Calculated properties

Within r²SCAN, the As_{N} defect (next to 6 Ta) in MoN₄Ta₂W [P3m1, #156] (1 in 16) is found to have a density of electronic states g(E) within roughly 0.4 eV on either side of the Fermi level of 0.296 states/eV per atom. Within HSE06, Bi₃Yb₄ [I4̄3d, #220] is found to have a density of electronic states g(E) within roughly 0.4 eV on either side of the Fermi level of 0.705 states/eV per atom. Within r²SCAN+SOC, the neutral In_{Pt} defect (site 2 of 3) in Ga₃InPt₄Y₂ [P4̄m2, #115] (30-atom cell) is found to have a density of electronic states g(E) within roughly 0.4 eV on either side of the Fermi level of 0.493 states/eV per atom. Within LDA, molybdenum [Im3̄m, #229] is found to have a density of electronic states g(E) within roughly 0.4 eV on either side of the Fermi level of 0.668 states/eV per atom. Within HSE06, the neutral V_{Y} defect in Al₃Ge₂MnY₃ [P6̄2m, #189] (27-atom cell) (remark: not the ground state) is found to have a density of electronic states g(E) within roughly 0.4 eV on either side of the Fermi level of 0.345 states/eV per atom, a spin polarization around the Fermi energy of -1.39 % and a maximum site-projected spin moment of 3.987 μ_B. rock-salt GaTe [Fm-3m] was studied in r²SCAN+SOC (remark: doubtful), where its density of electronic states g(E) within roughly 0.4 eV on either side of the Fermi level equals 0.461 states/eV per atom. GeIn₄S₃ [Pmmn, #59] was studied in r²SCAN, where its density of electronic states g(E) within roughly 0.4 eV on either side of the Fermi level equals 0.234 states/eV per atom. Within HSE06, the neutral Pd_{W} defect in Pd₆WZn [P4/mmm, #123] (32-atom cell) is found to have a density of electronic states g(E) within roughly 0.4 eV on either side of the Fermi level of 0.395 states/eV per atom. Within GGA-PBEsol, the neutral V_{Co} defect in Co₄PdSe₈ [I4̄m2, #119] (26-atom cell) is found to have a density of electronic states g(E) within roughly 0.4 eV on either side of the Fermi level of 0.578 states/eV per atom. Within HSE06, Pt substituting for Pd (12-fold site) in Pd8AuSn6 [R-3] (1 in 16) is found to have a density of electronic states g(E) within roughly 0.4 eV on either side of the Fermi level of 0.322 states/eV per atom. A neutral Sn-on-Sc antisite in Sc6Sn2O [P-3m1] (27-atom cell) was studied in HSE06, where its density of electronic states g(E) within roughly 0.4 eV on either side of the Fermi level equals 0.728 states/eV per atom. The Hf_{Ti} defect in AuCTi₃ [Pm3̄m, #221] (1 in 21) was studied in r²SCAN, where its density of electronic states g(E) within roughly 0.4 eV on either side of the Fermi level equals 0.575 states/eV per atom. Si₆Ti₂V [C222, #21] was studied in GGA-PBEsol, where its density of electronic states g(E) within roughly 0.4 eV on either side of the Fermi level equals 0.372 states/eV per atom. B2 PdCu [Pm-3m] was studied in HSE06, where its density of electronic states g(E) within roughly 0.4 eV on either side of the Fermi level equals 0.328 states/eV per atom. Within rev-vdW-DF2, HfNbTe₄ [P3̄m1, #164] is found to have a density of electronic states g(E) within roughly 0.4 eV on either side of the Fermi level of 0.462 states/eV per atom. Within LDA, Pd substituting for Ni in Na2NiH4 [I4/mmm] (1 in 9) is found to have a density of electronic states g(E) within roughly 0.4 eV on either side of the Fermi level of 0.154 states/eV per atom. The neutral Ag_{Cu} defect (4-fold site) in AgAs₄Cu₃Sr₂ [P4̄m2, #115] (30-atom cell) was studied in r²SCAN, where its density of electronic states g(E) within roughly 0.4 eV on either side of the Fermi level equals 0.331 states/eV per atom. Ni substituting for Fe in FeCo4 [P-6m2] (25% Ni) was studied in AM05, where its density of electronic states g(E) within roughly 0.4 eV on either side of the Fermi level equals 1.238 states/eV per atom, its spin polarization around the Fermi energy equals -28.97 %, its total spin magnetic moment of the cell equals 31.76 μ_B and its maximum site-projected spin moment equals 2.207 μ_B. Within vdW-DF-C09, the neutral V_{Ga} defect (6-fold site) in Ga₃Pd₂Y₂ [C2/m, #12] (28-atom cell) is found to have a density of electronic states g(E) within roughly 0.4 eV on either side of the Fermi level of 0.609 states/eV per atom. Ca2ZnGa6 [C2/m] was studied in SG4, where its density of electronic states g(E) within roughly 0.4 eV on either side of the Fermi level equals 0.336 states/eV per atom. A neutral Rh vacancy in La2RhPtP2 [P3m1] (54-atom cell) was studied in HSE06, where its density of electronic states g(E) within roughly 0.4 eV on either side of the Fermi level equals 0.260 states/eV per atom. The neutral Hᵢ defect in GeTi₂ [P4/nmm, #129] (24-atom cell) was studied in GGA-PBEsol, where its density of electronic states g(E) within roughly 0.4 eV on either side of the Fermi level equals 0.823 states/eV per atom. Within HSE06, C₇NV₈W₄Zr₄ [Fmm2, #42] is found to have a density of electronic states g(E) within roughly 0.4 eV on either side of the Fermi level of 0.334 states/eV per atom. The Zn_{Al} defect in AlCu₂Ni [P4/mmm, #123] (25% Zn) was studied in LDA, where its density of electronic states g(E) within roughly 0.4 eV on either side of the Fermi level equals 0.374 states/eV per atom.